crystal & symmetry & system & theory & remark & result \\
\hline
Ge$_3$NiPd$_5$ & Amm2, #38 & - & MACE-MPA-0 (machine-learned potential) & - & E$_{form}$ -0.50 eV per atom \\
In2GaSb3 & Pm & -3% uniaxial strain along [001] & DFT (PBE) & - & maximum first-shell In–neighbour separation r$_{max}$ 2.873 Å; average lateral strain 0.798 % \\
In$_2$O$_5$Si & Pnma, #62 & - & SevenNet-0 (machine-learned potential) & - & bulk modulus K 120 GPa \\
AlAsInP & Pm, #6 & - & HSE06 hybrid DFT & - & theoretical smallest valence-to-conduction band gap at the same k-point 1.722 eV \\
ordered PtS$_{0.5}$Se$_{1.5}$ & Pm, #6 & - & GFN1-xTB (tight binding) & doubtful: it relaxed to a cell whose proportions differ from the given one's by over 8% & volume 19.2 Å3/atom \\
ordered ZnS$_{0.5}$Se$_{0.5}$ & Pmn2$_1$, #31 & +0.8% biaxial strain in the (010) plane & vdW-DF-cx & - & ΔE vs. the undeformed cell 0.823 meV/atom; mean biaxial stress (tension positive) 0.807 GPa \\
La2ScGaO6 & Fm-3m & - & rSCAN & - & theoretical bandgap 3.59 eV \\
Fe$_2$Si$_3$Zr$_3$ & Cmcm, #63 & - & DFT (PBE) & - & volume 15.7 Å3/atom \\
ordered Ga$_{0.5}$Al$_{0.5}$P & P3m1, #156 & +1% uniaxial strain along [0001] & GLLB-SC & - & electron effective mass 0.30 mₑ \\
ordered AlP$_{0.5}$As$_{0.5}$ & R3m, #160 & - & MACE-MPA-0 (machine-learned potential) & - & arithmetic mean of the Voigt and Reuss shear moduli 39.02 GPa; VRH Young's modulus 102.4 GPa; C$_{11}$ 152.0 GPa; C$_{12}$ 64.47 GPa; C$_{13}$ 55.80 GPa; C$_{33}$ 162.3 GPa \\
LaO$_8$Ta$_2$Y & C2, #5 & - & DFT (PBEsol) & - & volume 12.8 Å3/atom \\
ordered W$_{0.5}$Mo$_{0.5}$S$_2$ & - & 2D sheet, -2% uniaxial strain in its plane, at right angles to a shortest lattice vector & r2SCAN meta-GGA & - & electron effective mass 0.40 mₑ \\